compound & space group & case & method & remark & result & experimental value \\
\hline
Nb$_{2}$VW & P4/mmm & vanadium-site Zr, 1 in 8 & DFT (r2SCAN) & not the ground state; doubtful & density of states within about 0.4 eV of the Fermi level 1.192 states/eV per atom & - \\
mercuric sulfide(100) surface & Pmmn & 4.2 Å film & hybrid DFT (HSE06) & - & electron affinity 3.91 eV & - \\
TbPdIn & P-62m & - & DFT-PBEsol & - & lattice constant a 7.604 Å; lattice constant c 3.816 Å; density 9.912 g/cm³; mean distance to the nearest neighbour 2.852 Å; shortest distance between two atoms 2.745 Å & a = 7.647, c = 3.843 Å (Fe2P type) \\
USbTe & P4/nmm & U-site Hf, 1 in 8 & DFT-PBEsol & - & substitution energy -0.14 eV & - \\